First-principles data

At the r2SCAN level, AgAuPd6 (C2/m) shows an incompressibility of 168 GPa.
At the r²SCAN+U level, F6RuTi (R-3) shows an incompressibility of 23 GPa.
According to r2SCAN, AgLaO8S2 (P-3m1) has an incompressibility of 63 GPa.
At the r2SCAN level, In5PdSc6 (Cmmm) shows an incompressibility of 78 GPa.